| compound | symmetry | system | method | remark | result |
|---|---|---|---|---|---|
| amorphous Ga-Zn oxide (Ga:Zn = 1:5) | - | O atom (bonded to 1 Ga and 2 Zn; 1.73 Å from the defect) at interstitial H (charge -1; as a hydroxyl; nearest metals Zn at 2.3 Å, Zn at 2.3 Å, Ga at 2.4 Å, Zn at 2.4 Å and Zn at 2.6 Å) | r2SCAN meta-GGA | such values missed their lab check; a learned potential made the glass; it may ionize in a larger cell; metals trap two of the electrons, and in HSE06 such forms are almost never as stable as charge +1 | ¹⁷O QCC (C_Q) 4.15 MHz; quadrupole asymmetry parameter η 0.38 |
| Ni3Si | Pm-3m | Hf on Si's site | r2SCAN meta-GGA | - | QTAIM atomic charge q(Hf) 1.56 e; magnetic moment on the Hf atom 0.02 μB; relaxation volume ΔV_rel 9.0 Å³; nearest Hf–Ni separation 2.54 Å |
| Sn in place of one Si atom 4.5 Å below the Mo/Si-terminated tetragonal MoSi2(110) surface | - | - | rev-vdW-DF2 | this method missed its lab check on pure metals | formation energy of substitutional Sn on the Si site (relative to bulk solid α-Sn and Si) 1.99 eV |
| hydroxylated (001) surface of anatase TiO2 with 4.7 terminal OH groups per nm² | - | surface Ti atom (bonded to 4 O, and to O of the adsorbate; 1.5 Å below the adsorbate-free surface's top heavy atom) beside reacted butanal (turned into C4H9O2 (with OH from the slab, on Ti)), adsorbate coverage of 0.78 per nm² | PBEsol ΔSCF on r2SCAN+rVV10 geometries | the real surface's full reconstruction is left out; other products may be lower; less sure for a transition metal in a compound | titanium 2p3/2 core-electron binding energy shift (ΔCEBE) from the same level in the substrate -0.31 eV |
| Ge–O bond cleavage in Ge(OH)3-OGe(OH)3 (a cluster model of GeO2) by OH⁻ in aqueous solution | - | 1 M etchant, no further explicit water, associative path | LC-ωPBE-D3(BJ)/SMD//B3LYP-D4 | this method missed its lab check; the change with temperature is unreliable; with so few waters the barrier may be far off | log10 of the Eyring rate constant per bond (s⁻¹) at 80 °C and 1 M etchant 7.9 |
| NbAl3 | I4/mmm, #139 | silver on the niobium site, rich limits from the elemental reference phases or the onset of spontaneous vacancy formation, neglecting secondary compound phases | PBEsol on r2SCAN geometries | not checked against measurements | Ag impurity formation energy in the Nb-rich limit, referenced to bulk Ag 2.31 eV; Ag impurity formation energy in the Al-rich limit, referenced to bulk Ag 0.61 eV |
| amorphous In-Ga oxide (In:Ga = 1:5) | - | O atom (bonded to 1 In and 2 Ga; 3.83 Å from the defect) at an O vacancy holding one H (charge +1; as H on metal; the missing O was bonded to 3 Ga; nearest metals Ga at 1.8 Å, Ga at 2.0 Å, Ga at 2.1 Å, Ga at 3.1 Å and Ga at 3.6 Å) | LAK on r2SCAN geometries | such values missed their lab check; a learned potential made the glass | ¹⁷O QCC (C_Q) 4.52 MHz |
| Si2CN4 | Aea2, #41 | interstitial phosphorus atom | r2SCAN meta-GGA | - | net atomic charge of P from Bader analysis, defect charge state -3 0.79 e |
| Ta interstitial in a-Si3N4 | - | net charge 0, mean of per-cell minimum-energy sites | r2SCAN meta-GGA | not checked against measurements; a learned potential made the glass; the guest binds to a flaw of the glass in some cells; charge or spin leaves the guest in some cells | insertion energy relative to bulk Ta 1.53 eV; solution energy referenced to the isolated Ta atom -6.39 eV |
| reactant complex of the gas-phase abstraction Ru(C6H6)(chd) + O → Ru(cyclo[CH2CHCHCHCHCH])(C6H6) + OH | - | triplet; chd: 1,3-cyclohexadiene | r2SCAN-D4//ωB97X-D3(BJ) (ωB97X-V for some structures) | not checked against measurements | enthalpy relative to the separated reactants at 298 K -250.3 kJ mol⁻¹ |
| (Be, Zr)-codoped AlN in the rocksalt structure (16.7% and 16.7% of cation sites, respectively) | - | unstressed, disorder represented by a single Al32Be8Zr8N48 quasirandom cell | DFT-LDA | not checked against measurements | lattice parameter a 4.125 Å |
| β-Si3N4 | - | interstitial hydrogen atom neighboring antisite silicon on the nitrogen sublattice, 3-fold Si-coordinated N site, mean distance 1.74 Å, total magnetic moment 0 μB for q = +2 and 1 μB for q = +1, metastable configuration for q = +2 | r2SCAN meta-GGA | one charge is never the lowest (negative U); the pair isn't bound at some charges; such energies were too low in their lab check | Eem for electron capture at q = +2 (vertical, if radiative) 2.54 eV; vertical valence-band-to-defect transition energy, initial charge +2 2.45 eV |
| S on O's site near the interface of amorphous HfO2 on monolayer WS2 | - | 1.3 Å into the amorphous HfO2 from interface 1, at a site bonded to 3 Hf | HSE06+D3(BJ) | one site in one model; a metastable level; includes a wider rearrangement of the stack; this method missed its lab check; includes rebonding | mass-weighted distortion ΔQ (+2/+1) 13.6 amu^½ Å |
| amorphous In-Ga-Zn-O (In:Ga:Zn = 3:1:2) | - | O atom (bonded to 3 In and 1 Zn; 2.94 Å from the defect) at an O vacancy holding one H (charge -1; as H on metal; the missing O was bonded to 1 In and 3 Zn; nearest metals Zn at 1.7 Å, Zn at 1.9 Å, In at 2.0 Å, Zn at 2.1 Å and Zn at 3.3 Å) | HSE06 on r2SCAN geometries | such values missed their lab check; a learned potential made the glass; it may ionize in a larger cell; metals trap two of the electrons, and in HSE06 such forms are almost never as stable as charge +1 | ¹⁷O QCC (C_Q) 2.58 MHz |
| bilayer of GaSe-type GaInTe2 (Te-In-Ga-Te from the bottom) on GaSe-type GaInTe2 (Te-Ga-In-Te from the bottom) midway between AbbA BaaB and AbbA CbbC stacking | - | registry given bottom first, anions in caps | DFT-LDA | not checked against measurements | energy difference from the AbbA BaaB stacking 23.69 meV per unit cell; interlayer spacing d (between the facing atomic planes) 3.334 Å |
| GaAs(110), with one OH on each top Ga and one H on each top As | - | recoil ejection of AsH from the surface, kick along the outward normal to the group AsH as a whole, which has 3 As-Ga bonds to the surface and whose As lies 2.08 Å below the highest atom, 1.35 nm² cell at 0 K, one trajectory after a recoil of 8.669 eV | r2SCAN molecular dynamics | - | vertical displacement of AsH at 120.49 fs 3.51 Å; vertical displacement of AsH at 151.02 fs 4.01 Å; vertical displacement of AsH at 182.52 fs 4.52 Å |
| monoclinic ZrO2 | P2_1/c, #14 | palladium on the zirconium site, charge -1, spin 1/2, about C1 symmetry, nucleus: Pd with 6 O at 1.97 to 2.25 Å, part of the defect and with the most spin | HSE06 hybrid DFT | transition-metal guests' couplings missed their lab check; the orbital term is left out, and may be large | anisotropic hyperfine parameter b for ¹⁰⁵Pd (A∥ = a + 2b) -37.8 MHz |
| bimolecular gas-phase abstraction step SiCl3 + SiH2I2 → SiCl3I + SiH2I | - | - | transition-state theory with Eckart tunneling on ωB97M-V//ωB97X-D3(BJ) | - | log10 k at 100 °C (high-pressure limit, k in cm³ molecule⁻¹ s⁻¹) -16.7; log10 k at 200 °C (high-pressure limit, k in cm³ molecule⁻¹ s⁻¹) -16.2; log10 k at 300 °C (high-pressure limit, k in cm³ molecule⁻¹ s⁻¹) -15.9; log10 k at 400 °C (high-pressure limit, k in cm³ molecule⁻¹ s⁻¹) -15.6 |
| near-interface V_S–H defect in an a-HfO2/ML MoS2 stack | - | at a depth of 1.5 Å in single-layer MoS2 from interface 1 | r2SCAN+rVV10 | one site in one model; not checked against measurements | hydrogen binding energy (positive when bound, relative to the free atom) for a charge-conserving reaction at q = -2 2.59 eV |
| Ge | Fd-3m, #227 | ordered Se-for-Ge substitution (1 per 16 Ge sites), F-43m Ge15Se cell, zero net charge, (111)[11-2] shear deformation with all other strains free to relax | HSE06 on r2SCAN geometries | not checked against measurements; earlier instabilities weren't tested | τ_ideal (est. at r2SCAN γ_peak) 4.82 GPa |
| gas-phase ligand-exchange reaction SiHI2CH2CH3 + Zn(C2H5)2 → SiI2(CH2CH3)2 + ZnH(C2H5) | - | - | PW6B95-D3(BJ)//ωB97X-D3(BJ) | not checked against measurements | H(TS) − H(separated reactants) at 298 K on the singlet (S = 0) surface 92.9 kJ mol⁻¹ |
| periclase (MgO) | - | tin on the magnesium site, overall spin moment 1 μB when the defect charge is +1, 0 μB when it is 0 | DD-r2SCAN | one charge is never the lowest (negative U); from an extrapolated curve; such barriers missed their lab check, and real ones can be far lower | classical electron capture barrier at charge +1 from the configuration coordinate diagram 0.45 eV |
| SiHCl3* dissociation to SiCl3* and H* on N(CH3)2-precovered (3.7 nm⁻²), Si-terminated C54-TiSi2(111) | - | surface cell area 1.36 nm² | r2SCAN+rVV10//rev-vdW-DF2 | the same calculation in rev-vdW-DF2 missed its lab check on clean surfaces' barriers; the barrier may be too high, as the path starts above the reactants' lowest state; the layer rearranges into a higher form than its reference, and a lower one may exist; DFT didn't follow the whole path; the clean surface's value is doubtful | ΔETS relative to the clean surface (gas-phase reference for both) 1.15 eV |
| bare α-Al2O3(1-102) | - | ordered monolayer of the alcohol C8H18O (R-OH → RO* + H*, R = octyl, H* on a surface anion), 2.74 molecules per nm², 2 per cell | optB88-vdW on rev-vdW-DF2 geometries | not checked against measurements | SAM formation energy per molecule vs the unfunctionalized surface and gas-phase precursor (negative if exothermic) -2.67 eV |